Simulation summary

Formula & Case & Theory & Remark & Result \\
\hline
oxidation of SiF$_3$-CH$_2$SiH$_3$ at its Si-C bond by HO$_2$⁻ ion in water (cluster model of SiC or SiCO) & stepwise oxidation mechanism, 3 additional explicit waters, etchant concentration 1 mol/L & r2SCAN-D4/SMD//B3LYP-D4 & this method missed its lab check & free energy of the pre-reaction complex with respect to the isolated reactants at 25 °C 25.3 kJ mol⁻¹; relative free energy ΔG of the adduct IM1 at 25 °C (separated reactants taken as zero) -33.2 kJ mol⁻¹; ΔG‡(TS2) with respect to the separated reactants for Si–O bond formation at 25 °C -8.5 kJ mol⁻¹; ΔG(separated reactants → adduct Int2) at 25 °C -9.3 kJ mol⁻¹; Gibbs energy of the third transition state relative to the separated reactants (C-O forms, Si-C breaks, O-O breaks and H transfer, 25 °C) 40.4 kJ/mol; product-complex free energy at 25 °C, referenced to the free reactants -356.5 kJ mol⁻¹ \\
breaking of the Ge-Si bond in a cluster model of SiGe, Ge(SiH$_3$)(OH)$_2$-SiH$_3$, on reaction with HF in the aqueous phase & no explicit water beyond the model, etchant concentration 1 mol·L⁻¹, direct mechanism, no adduct formed & DLPNO-CCSD(T)/CBS//B3LYP-D4 plus ωB97M-V/SMD solvation & this method missed its lab check & free energy of the pre-reaction complex with respect to the isolated reactants at 25 °C 1.9 kJ mol⁻¹; G(TS) − G(separated reactants) at 25 °C for forming Ge-F, breaking Ge-Si and transferring H 191.4 kJ mol⁻¹; product-complex free energy at 25 °C, referenced to the free reactants -39.1 kJ mol⁻¹ \\
the aqueous cleavage of the In-N bond of In(NH2)2(NH3)-NHIn(NH2)2(NH3) (a cluster model of InN) by F⁻ & 3 further explicit waters, etchant at 1 mol/L, a path on which the metal first binds the new group & LC-ωPBE-D3(BJ)/SMD//B3LYP-D4 & this method missed its lab check; includes the metal's uptake of water; the metal may hold too few waters; forms with a further bridge, which can be much lower, were left out & free energy of the pre-reaction complex with respect to the isolated reactants at 25 °C -102.7 kJ mol⁻¹; Gibbs free energy of the first transition state (In-F bond formation) relative to the separated reactants at 25 °C -62.7 kJ mol⁻¹; Gibbs energy with respect to the infinitely separated reactants of the intermediate with the bond intact and a new group other than water coordinated to the metal at 25 °C -81.8 kJ mol⁻¹; G(TS2) − G(separated reactants) for the In–N bond-breaking step at 25 °C -51.8 kJ mol⁻¹; product-complex free energy at 25 °C, referenced to the free reactants -71.0 kJ mol⁻¹ \\
the aqueous cleavage of the Si-N bond of SiF2-NH in the ring SiF2NH(SiH2NH) (a cluster model of silicon nitride) by HF with H3O⁺ & 3 further explicit waters, etchant at 1 mol/L, its parts already together, associative path & ωB97M-V/SMD//B3LYP-D4 & this method missed its lab check & free energy of the pre-reaction complex with respect to the isolated reactants at 25 °C 27.2 kJ mol⁻¹; relative free energy ΔG of the adduct IM1 at 25 °C (separated reactants taken as zero) -86.1 kJ mol⁻¹; ΔG(separated reactants → adduct Int2) at 25 °C -84.5 kJ mol⁻¹; product-complex free energy at 25 °C, referenced to the free reactants -143.4 kJ mol⁻¹ \\